Within RPBE//rev-vdW-DF2, the reaction SiH3CH3* → SiH2CH3* + H* on Ru/Si-terminated CsCl-type RuSi(110) precovered with 7.2 Cl per nm² (0.97 nm² cell) (remark: the surface itself rearranges; the layer rearranges into a higher form than its reference, and a lower one may exist) is found to have a reverse activation energy relative to the separately adsorbed products of 0.36 eV, an E_TS relative to the gas-phase reactant of 0.72 eV and a TS energy shift, covered minus clean surface, gas-referenced of 1.20 eV.
gaseous ZnMe2(PMe3) (name: dimethyl(trimethylphosphine)zinc) was studied in binary-encounter-Bethe (BEB) theory on Hartree-Fock orbitals with an ωB97M-V threshold (remark: not checked against measurements), where its total ionisation cross section σ_ion for 10 eV electrons equals 0.518 Å², its total ionisation cross section σ_ion for 12 eV electrons equals 1.26 Å² and its total ionisation cross section σ_ion for 15 eV electrons equals 3.18 Å².
The recoil ejection of Si from the surface of reconstructed clean β-Si3N4(0001) (kick 25° from the outward normal at a random open azimuth to the Si atom, which has 3 Si-N bonds to the surface and lies 0.66 Å below the highest atom, 1.50 nm² cell at 0 K, one trajectory after a recoil of 19.74 eV, the departing fragment being the kicked atoms with any ligands that hung on them, less any that have broken away) was studied in r²SCAN molecular dynamics, where its maximum restoring force on the departing fragment equals 5.92 eV/Å and its vertical rise of the escaping fragment at the force maximum equals 2.47 Å.
Sn replacing Ga near the interface of an amorphous HfO2 layer on amorphous InGa3Zn2O8 (2.6 Å into the amorphous InGa3Zn2O8 from interface 1, at a site bonded to 4 O, Fermi level at the VBM of amorphous InGa3Zn2O8, against grey Sn and α-Ga) was studied in HISS (remark: one site in one model; a hybrid's energy for a metal is a doubtful reference; not checked against measurements), where its formation energy for a defect charge of +1 equals -1.41 eV.
A PKA on the As sublattice of InGaAs2 (CuAu-ordered zinc blende structure, bonded to 2 Ga and 2 In, 144-atom cell at 0 K, kicked about 3° off [1-11], 5° from pointing at a bonded neighbour, on a line that passes 0.2 Å from the Ga atom 2.5 Å ahead) was studied in r²SCAN molecular dynamics (remark: not checked against measurements), where its stored defect energy after relaxation (9.95 eV PKA) equals 4.65 eV.
Within HISS, the H–Al complex (H_{i}–Al_{C}) in C (space group Fd-3m, No. 227) (net spin 0 μB at charge 0 and 1 μB at charge -1) (remark: the pair isn't bound at some charges; this method missed its lab check) is found to have a (0/−) thermodynamic transition level above the valence band edge of 4.75 eV and a (0/−) thermodynamic transition level below the conduction band edge of 1.27 eV.
Within r²SCAN+rVV10, the Ni adatom on the S side of free-standing monolayer Janus 2H-MoSSe (remark: not checked against measurements) is found to have a binding energy of the free neutral atom to the sheet (positive if bound) of 3.34 eV.
a parallel-plate capacitor of wurtzite-type Al0.67Sc0.33N(0001) with both Pt(111) plates grounded (8 cation planes thick, ordered alloy with zigzag chains of the rarer cation, fcc Pt strained to fit the film, abrupt single-domain model, with Al in place of the metal of the electrode's first plane at its top interface, polarized toward the top interface) was studied in LDA on r²SCAN+rVV10 geometries (remark: the same calculation in HSE06 missed its lab check; an electrode reconstructed), where its Φ_n (P pointing away from the interface) equals 1.43 eV, its electron injection barrier at the electrode to which the polarization points equals 1.03 eV, its depth of the valence-band maximum below the electrode Fermi level (P away from the interface) equals 1.24 eV and its φ_Bp at the interface where P points from the film into the electrode equals 1.64 eV.